Simulation summary

Task: estimate the r2SCAN ΔSCF on r2SCAN+rVV10 geometries result for an O atom (in C6H15O3Si; bonded to C and Si; one of 2 alike) of reacted Si(OEt)4 (split into C6H15O3Si (on Si) and C2H5O (on Si)) on bare Si(100) slab with p(2×2) dimer buckling (adsorbate coverage of 0.85 per nm²) (remark: not checked against measurements; other products may be lower).
Answer: core-level O 1s binding-energy shift (relative to O bonded to C and Si in gaseous Si(OEt)4) 0.28 eV, initial-state part of the O 1s shift (relative to O bonded to C and Si in gaseous Si(OEt)4) 2.07 eV and final-state (screening) part of the O 1s shift (relative to O bonded to C and Si in gaseous Si(OEt)4) -1.79 eV

Task: estimate the PBEsol ΔSCF on r2SCAN+rVV10 geometries result for an O atom (bonded to 3 Ru of the surface; one of 2 alike) of reacted RuO4 (split into O2Ru (on Ru) and 2 × O (on Ru)) on clean Ru(0001) surface (adsorbate coverage of 0.99 per nm²) (remark: not checked against measurements; other products may be lower).
Answer: core-level O 1s binding-energy shift (relative to O bonded to Ru in gaseous RuO4, after adding the adsorbate-free surface's work function) -3.69 eV

Q: What does r2SCAN ΔSCF on HSE06+D3(BJ) geometries give for an O atom (bonded to 3 Hf at 2.00 to 2.11 Å; 3.8 Å from the defect's centre; 4.4 Å into the amorphous HfO2 from the interface) at an O dangling bond (backed by three Hf) (charge -1; 2.0 Å into the amorphous HfO2 from the interface) in a stack of amorphous HfO2 on monolayer WS2 (remark: atoms' shifts narrowly missed their lab check; one small model of the interface)?
A: The core-level O 1s binding-energy shift (relative to the same atom without the defect) is -0.31 eV.

Q: What does r2SCAN ΔSCF give for an O atom (neighbours Ga at 1.89 Å (which has 5 O), Zn at 2.20 Å (4 O), In at 2.20 Å (6 O), In at 2.21 Å (5 O), Zn at 2.47 Å (4 O); 2.78 Å from the defect) at an O vacancy holding one H (charge +1; as H on metal; the missing O was bonded to 2 In and 2 Zn; nearest metals Zn at 1.7 Å, Zn at 2.0 Å, In at 2.1 Å, In at 3.0 Å and In at 3.5 Å) in amorphous InGaZnO4 (cooled at 270 K/ps) (remark: not checked against measurements; a learned potential made the glass; without the cell's charged background, about 0.2 eV higher per unit of positive charge)?
A: The core-level O 1s binding-energy shift (relative to its element's mean in the defect-free film) is 0.30 eV.